First-principles data

We ran HSE06 + spin-orbit coupling on AgCuHgSiS₄ (No. 82) and found that its undoped carriers of each sign (900 K) is 9.3e+15 per cm³. We ran r²SCAN + spin-orbit coupling on half-Heusler NbRuSb (remark: The undoped crystal's own electrons and holes change the coefficient by 10 μV/K or more up to 10¹⁸ per cm³ at 600 K and up to 10¹⁹ at 900 K, and the second set's often at heavier doping and lower temperature too. Those values, of which some even have their sign reversed, hang on the gap, and on giving electrons and holes the same relaxation time. HSE06 gives these bands a gap of 1.00 eV) and found that its undoped carriers of each sign (300 K) is 7.4e+14 per cm³, its undoped carriers of each sign (600 K) is 5e+17 per cm³ and its undoped carriers of each sign (900 K) is 6e+18 per cm³. When lanthanum yttrium nitride (La₅YN₆) (No. 12) is calculated with HSE06 + spin-orbit coupling, the undoped carriers of each sign (600 K) is 6.9e+16 per cm³ and the undoped carriers of each sign (900 K) is 1.6e+18 per cm³. When copper gallium sulfide (CuGaS₂) (No. 31) is calculated with HSE06 + spin-orbit coupling, the undoped carriers of each sign (600 K) is 2e+16 per cm³ and the undoped carriers of each sign (900 K) is 4e+17 per cm³. We ran r²SCAN + spin-orbit coupling on HgIn₄P₄S (No. 160) (remark: The undoped crystal's own electrons and holes change the coefficient by 10 μV/K or more up to 10¹⁸ per cm³ at 900 K, and the second set's often at heavier doping and lower temperature too. Those values hang on the gap, and on giving electrons and holes the same relaxation time. r2SCAN usually makes a gap too narrow. HSE06 gives these bands a gap of 1.16 eV) and found that its undoped carriers of each sign (600 K) is 6.5e+15 per cm³ and its undoped carriers of each sign (900 K) is 1.6e+17 per cm³. When AgBO₂ (No. 122) is calculated with r²SCAN + spin-orbit coupling, the undoped carriers of each sign (900 K) is 9.3e+15 per cm³. We ran r²SCAN + spin-orbit coupling on BaTaO2N (P4/mmm) (remark: The undoped crystal's own electrons and holes change the coefficient by 10 μV/K or more up to 10¹⁹ per cm³ at 900 K, and the second set's often at heavier doping and lower temperature too. Those values hang on the gap, and on giving electrons and holes the same relaxation time. r2SCAN usually makes a gap too narrow. HSE06 gives these bands a gap of 1.43 eV) and found that its undoped carriers of each sign (300 K) is 3.7e+13 per cm³, its undoped carriers of each sign (600 K) is 6.9e+16 per cm³ and its undoped carriers of each sign (900 K) is 1.5e+18 per cm³. We ran r²SCAN + spin-orbit coupling on Bi₂Ge₂Se₅ (No. 164) (remark: The undoped crystal's own electrons and holes change the coefficient by 10 μV/K or more up to 10¹⁹ per cm³ at 600 K and up to 10²⁰ at 900 K, and the second set's often at heavier doping and lower temperature too. Those values hang on the gap, and on giving electrons and holes the same relaxation time. r2SCAN usually makes a gap too narrow. HSE06 gives these bands a gap of 0.39 eV) and found that its undoped carriers of each sign (300 K) is 4.5e+16 per cm³, its undoped carriers of each sign (600 K) is 2.9e+18 per cm³ and its undoped carriers of each sign (900 K) is 1.7e+19 per cm³. When HgCdOSe (No. 29) is calculated with HSE06 + spin-orbit coupling, the undoped carriers of each sign (300 K) is 2.2e+17 per cm³, the undoped carriers of each sign (600 K) is 2.7e+18 per cm³ and the undoped carriers of each sign (900 K) is 8.7e+18 per cm³. When copper zinc gallium selenide (CuZnGaSe₃) (No. 8) is calculated with HSE06 + spin-orbit coupling, the undoped carriers of each sign (600 K) is 2.2e+14 per cm³ and the undoped carriers of each sign (900 K) is 1.9e+16 per cm³. We ran r²SCAN + spin-orbit coupling on antiperovskite Sc₃PbB (remark: The undoped crystal's own electrons and holes change the coefficient by 10 μV/K or more up to 10²¹ per cm³ at 300 K, up to 10²¹ at 600 K and up to 10²¹ at 900 K, and the second set's often at heavier doping and lower temperature too. Those values hang on the overlap, and on giving electrons and holes the same relaxation time. r2SCAN can close a real gap. HSE06 gives these bands no gap) and found that its undoped carriers of each sign (300 K) is 2.7e+20 per cm³, its undoped carriers of each sign (600 K) is 4.3e+20 per cm³ and its undoped carriers of each sign (900 K) is 6.2e+20 per cm³. When CaMg2P2 (P-3m1) is calculated with r²SCAN + spin-orbit coupling, the undoped carriers of each sign (900 K) is 2.1e+15 per cm³. When CaCuP (P63/mmc) is calculated with r²SCAN + spin-orbit coupling (remark: The undoped crystal's own electrons and holes change the coefficient by 10 μV/K or more up to 10¹⁹ per cm³ at 300 K, up to 10²⁰ at 600 K and up to 10²⁰ at 900 K, and the second set's often at heavier doping and lower temperature too. Those values hang on the overlap, and on giving electrons and holes the same relaxation time. r2SCAN can close a real gap. HSE06 gives these bands a gap of 0.40 eV), the undoped carriers of each sign (300 K) is 3.3e+19 per cm³, the undoped carriers of each sign (600 K) is 7.7e+19 per cm³ and the undoped carriers of each sign (900 K) is 1.4e+20 per cm³. We ran r²SCAN + spin-orbit coupling on CuVO4 (Imma) (remark: The undoped crystal's own electrons and holes change the coefficient by 10 μV/K or more up to 10¹⁹ per cm³ at 600 K and up to 10²⁰ at 900 K, and the second set's often at heavier doping and lower temperature too. Those values hang on the gap, and on giving electrons and holes the same relaxation time. r2SCAN usually makes a gap too narrow. HSE06 gives these bands a gap of 1.88 eV) and found that its undoped carriers of each sign (300 K) is 4.3e+16 per cm³, its undoped carriers of each sign (600 K) is 9.8e+18 per cm³ and its undoped carriers of each sign (900 K) is 7.6e+19 per cm³. When calcium antimonide (Ca₂Sb) (No. 139) is calculated with HSE06 + spin-orbit coupling, the undoped carriers of each sign (300 K) is 1.5e+16 per cm³, the undoped carriers of each sign (600 K) is 3.2e+18 per cm³ and the undoped carriers of each sign (900 K) is 2.4e+19 per cm³. We ran r²SCAN + spin-orbit coupling on BaSrAg₂S₂F₂ (No. 99) and found that its undoped carriers of each sign (900 K) is 2e+15 per cm³. When AgAlGeTe₄ (No. 82) is calculated with HSE06 + spin-orbit coupling, the undoped carriers of each sign (600 K) is 4e+15 per cm³ and the undoped carriers of each sign (900 K) is 1.7e+17 per cm³. We ran r²SCAN + spin-orbit coupling on scandium titanium rhodium boride (Sc₂TiRh₅B₂) (No. 127) (remark: The undoped crystal's own electrons and holes change the coefficient by 10 μV/K or more up to 10²¹ per cm³ at 300 K, up to 10²¹ at 600 K and up to 10²¹ at 900 K, and the second set's often at heavier doping and lower temperature too. Those values, of which some even have their sign reversed, hang on the overlap, and on giving electrons and holes the same relaxation time. r2SCAN can close a real gap) and found that its undoped carriers of each sign (300 K) is 5.5e+21 per cm³, its undoped carriers of each sign (600 K) is 5.5e+21 per cm³ and its undoped carriers of each sign (900 K) is 5.6e+21 per cm³. We ran r²SCAN+U + spin-orbit coupling on strontium nickel oxide (SrNiO₃) (No. 186) and found that its undoped carriers of each sign (900 K) is 1.3e+16 per cm³. We ran HSE06 + spin-orbit coupling on strontium antimonide (SrSb₂) (No. 11) and found that its undoped carriers of each sign (300 K) is 1.2e+18 per cm³, its undoped carriers of each sign (600 K) is 1.3e+19 per cm³ and its undoped carriers of each sign (900 K) is 4.4e+19 per cm³. When 3R-InSe is calculated with HSE06 + spin-orbit coupling, the undoped carriers of each sign (600 K) is 2e+14 per cm³ and the undoped carriers of each sign (900 K) is 1.5e+16 per cm³. When Sb₂Te₃ (No. 164) is calculated with r²SCAN + spin-orbit coupling (remark: The undoped crystal's own electrons and holes change the coefficient by 10 μV/K or more up to 10¹⁸ per cm³ at 300 K, up to 10¹⁹ at 600 K and up to 10²⁰ at 900 K, and the second set's often at heavier doping and lower temperature too. Those values hang on the gap, and on giving electrons and holes the same relaxation time. r2SCAN usually makes a gap too narrow. HSE06 gives these bands a gap of 0.16 eV), the undoped carriers of each sign (300 K) is 4.1e+17 per cm³, the undoped carriers of each sign (600 K) is 4.4e+18 per cm³ and the undoped carriers of each sign (900 K) is 1.8e+19 per cm³. We ran HSE06 + spin-orbit coupling on barium yttrium copper sulfide (Ba₂YCu₅S₆) (No. 12) and found that its undoped carriers of each sign (900 K) is 1.3e+15 per cm³. When Pd3Bi2S2 (I213) is calculated with r²SCAN + spin-orbit coupling (remark: The undoped crystal's own electrons and holes change the coefficient by 10 μV/K or more up to 10²¹ per cm³ at 300 K, up to 10²¹ at 600 K and up to 10²¹ at 900 K, and the second set's often at heavier doping and lower temperature too. Those values, of which some even have their sign reversed, hang on the overlap, and on giving electrons and holes the same relaxation time. r2SCAN can close a real gap), the undoped carriers of each sign (300 K) is 1.3e+21 per cm³, the undoped carriers of each sign (600 K) is 1.4e+21 per cm³ and the undoped carriers of each sign (900 K) is 1.5e+21 per cm³.